Computed values

O interstitial near the SiO$_2$/Si$_3$N$_4$ interface, within amorphous SiO$_2$, 3.0 Å off interface 1, attached to 2 Si in charge state q = 0, to 2 Si in charge state q = -2 by TASK (remark: one site in one model; a metastable level in HSE06; not converged with the cell's size; its depth differs with its charge; the same calculation in HSE06 missed its lab check) -> (-1/-2) charge transition level above the a-Si$_3$N$_4$ VBM 1.04 eV